First-principles data

the saddle point for F migration into the Si-terminated (021) surface of ZrSi2 (axes c < a < b, 1.6 F atoms/nm², between its most stable site on the surface and that up to 2.58 Å deep) was studied in rev-vdW-DF2, where its z(F) − z(top atoms of clean surface) equals -1.66 Å, its nearest-neighbor F–Si distance equals 1.82 Å, its nearest-neighbor F–Zr distance equals 2.21 Å and its Bader net atomic charge Q(F) equals -0.92 e. Within rev-vdW-DF2, fluorine interstitial in the subsurface region of Al3Ti(110) (Al-terminated) (F in its lowest-energy position at 2.15–5 Å depth, 1.4 atoms nm⁻²) is found to have a z(F) − z(top atoms of clean surface) of -3.02 Å, a nearest-neighbor F–Al distance of 1.87 Å, a nearest-neighbor F–Ti distance of 2.03 Å and a Bader net atomic charge Q(F) of -1.05 e.